Compound & Symmetry & Case & Theory & Result \\
\hline
ScPt5Si & P4/mmm & - & r2SCAN & formation energy -1.02 eV per atom \\
TbFe2B2 & I4/mmm & no spin & r2SCAN & formation energy -0.28 eV per atom \\
Ag2HgSiSe3S & P1 & - & HSE06 with spin-orbit coupling & theoretical energy band gap 1.69 eV \\
Nb$_2$GeC MAX phase(10$\bar{1}$0) surface & - & - & r2SCAN & work function φ 4.05 eV \\
SbAsSe3 & P21/c & - & HSE06 & theoretical E$_g$^dir 1.91 eV; theoretical band gap with SOC 1.67 eV \\
Li$_2$PbO$_3$(130) surface & C2/c & - & r2SCAN & surface energy per unit area 0.98 J/m² \\
Zr$_2$Rh$_5$Ga & Pbam & - & r2SCAN & r²SCAN adsorption energy of H -1.00 eV; ΔE$_{ads}$(OH) at the r²SCAN level -1.447 eV; ΔE(H*) − ΔE(OH*) computed with r2SCAN 0.45 eV \\
SrNiTeO$_6$ & P312 & - & r2SCAN & shear modulus 55 GPa; elastic modulus 141 GPa \\